Computed values

Formula; Symmetry; System; Method; ΔE (vs. I4/mmm phase) [meV atom⁻¹]
Ir3Ru; Pmmm; -; PET-OMAD-S (machine-learned potential); 3.30
CuRbS; I4/mmm; started as I-4m2; MS-PBEl; 0.00